compound	symmetry	system	functional	result
monoclinic Sr₂NbN₃	C2/c	tantalum substitutional on niobium (Ta_{Nb}), 1 in 4	LDA	computed widest gap near the Fermi level 2.327 eV; computed gap between filled and empty levels 2.327 eV
tetragonal Ca₂Pt₄CuGe₃	P4̄m2	neutral copper-on-germanium antisite (Cu_{Ge}) (4-fold site), 30-atom cell	r2SCAN	mean outward shift of the defect site's first shell of neighbours 0.054 Å; largest shift of a host atom 0.154 Å
orthorhombic Ta₅Ga₂Si	Fmmm	neutral silicon vacancy defect (Vac_{Si}), 32-atom cell, from the pure elements	r2SCAN	formation energy 5.39 eV
triclinic CuCo₂As₂O₈(001) surface	P1̄	12.4 Å film	HSE06	electron affinity 5.22 eV